## hydroxylated (1̄11) facet of m-HfO₂ bearing 2.3 terminal and 2.3 bridging OH groups plus 2.3 adsorbed H₂O per nm², surface Hf atom (bonded to 6 O, and to Cl of the adsorbate; 2.4 Å below the adsorbate-free surface's top heavy atom) beside reacted HCl (split into Cl (on Hf) and H (on O)), at a coverage of 0.76/nm²
r2SCAN+rVV10 results
remark: other products may be lower
Hf-O bond length (min): 2.05 Å
maximum Hf–O bond length: 2.17 Å
substrate–adsorbate bond distance d(Hf–Cl): 2.67 Å